LaInWO6 (P312) by PBEsol (remark: doubtful) → directionally averaged hole effective mass (harmonic mean) 1.906 m_0
Zn2PbSe4 (I-42m) by MS1 → directionally averaged hole effective mass (harmonic mean) 0.225 m_0
CsKInBi (R3m), at 2 GPa by PBEsol → directionally averaged hole effective mass (harmonic mean) 0.632 m_0
Pb2CdI6 (P-31m) by rev-vdW-DF2 → directionally averaged hole effective mass (harmonic mean) 0.665 m_0
brannerite-type ZnV2O6, uniaxial [001] strain of -2% by mBJ → directionally averaged hole effective mass (harmonic mean) 1.491 m_0
SiC (P3m1), +2% equibiaxial strain in (11-20) by LDA → directionally averaged hole effective mass (harmonic mean) 0.620 m_0 [measured: unstrained SiC (alpha, wurtzite, P63mc): hole mass 1 m_e (300 K)]
ordered In0.2Ga0.6Al0.2Sb (Cm) by LAK → directionally averaged hole effective mass (harmonic mean) 0.105 m_0
GeSc2S4 (I-4m2) by PBEsol (remark: doubtful: the gap is so narrow that the bands may be inverted) → directionally averaged hole effective mass (harmonic mean) 0.194 m_0
Li2MgI4 (Cmmm) by PBEsol+D3(BJ) (remark: doubtful) → directionally averaged hole effective mass (harmonic mean) 0.734 m_0
Sr2MnO3 (C2/c), (001) plane strained biaxially by +2%, remaining dimensions unchanged by PBEsol (remark: not the ground state; doubtful) → directionally averaged hole effective mass (harmonic mean) 3.320 m_0
MgCN2 (R-3m), (11-20) plane strained biaxially by -1.5%, remaining dimensions unchanged by PBEsol → directionally averaged hole effective mass (harmonic mean) 1.160 m_0, elastic strain energy 5.499 meV per atom, mean biaxial stress (tension positive) -5.301 GPa
Ga2S2Te (I41md) by EV93 → directionally averaged hole effective mass (harmonic mean) 1.993 m_0
NdCN2F (Cmcm) by r²SCAN+SOC → directionally averaged hole effective mass (harmonic mean) 0.744 m_0, largest atomic spin magnetic moment 2.678 μ_B, maximum absolute local orbital moment 0.439 μ_B
In2TiF6 (P-3m1) by WC → directionally averaged hole effective mass (harmonic mean) 1.398 m_0
CrSiO3 (Pmma), on the lattice of ZnSiO3 by rev-vdW-DF2 (remark: doubtful) → directionally averaged hole effective mass (harmonic mean) 2.338 m_0
BaGe3O4 (P-62c), +1.6% equibiaxial strain in (10-10) by PBEsol → directionally averaged hole effective mass (harmonic mean) 0.832 m_0, elastic strain energy 2.357 meV per atom, mean biaxial stress (tension positive) 1.471 GPa